Simulation summary

| Formula | Symmetry | Theory | Volume per atom [Å3/atom] |
|---|---|---|---|
| monoclinic Cd5HgS5Se | No. 6 | PET-OMAD-S (machine-learned potential) | 25.4 |
| monoclinic ordered Sc0.2In0.4Al0.4N | No. 8 | PET-MAD-S 1.6+D3(BJ) (machine-learned potential) | 13.0 |
| orthorhombic W3B4 | No. 71 | r2SCAN | 9.7 |
| orthorhombic BaAgAuF12 | No. 25 | PET-MAD-S 1.6+D3(BJ) (machine-learned potential) | 16.5 |